First-principles data

Formula  Symmetry  Case  Functional  Remark  Result  measured
CaOs2O6  Pmc21  -  DFT (r2SCAN)  -  calculated E_g 0.60 eV  -
Mg3TiPd2  Fd-3m  double counting: fixed, kelvin: 600  PBEsol+DMFT at 600 K with a fixed double counting  -  magnetic-ion contribution to the states at the poorer edge of the DMFT gap (0 if there is no gap or a wide band sets it) 0.00 %  -
BaC2  I4/mcm  -  DFT (r2SCAN)  -  total magnetic moment per atom 0.00 μ_B/atom  -
Ce3EuErN5  P21/m  -  DFT (r2SCAN)  4f moments left out; the magnetic order is undecided  total magnetic moment per atom 0.00 μ_B/atom  -
Ag2PtMoTe6  P3  -  r2SCAN+rVV10  -  V/N 25.7 Å3/atom  -
NaV4S8 (20-1) surface  Cm  -  DFT (r2SCAN)  -  surface energy γ 0.23 J/m2  -
LaCu2O3  Cmmm  -  r2SCAN+U  -  shear modulus μ 36 GPa; E 99 GPa  -
CsMgCl3·6H2O (112) surface  C2/c  -  DFT (r2SCAN)  -  surface energy γ 0.24 J/m2  -
Hg2GeBi4  P-42m  -  r2SCAN+rVV10  -  density 9.29 g/cm^3; energy relative to competing phases 212 meV/atom; atomisation energy per atom 2.04 eV atom⁻¹; Fermi-level density of states 0.22 per eV per atom  -
GdCo3B2  P6/mmm  -  DFT (r2SCAN)  the magnetic order is undecided  total magnetic moment per atom 0.00 μ_B/atom  saturation moment per atom = 1.15 μB
Mo3CrC3  Pmn21  -  DFT (r2SCAN)  -  E_form -0.08 eV atom⁻¹  -
GeSe3  P-1  -  r2SCAN+rVV10  -  total magnetic moment per atom 0.00 μ_B/atom  -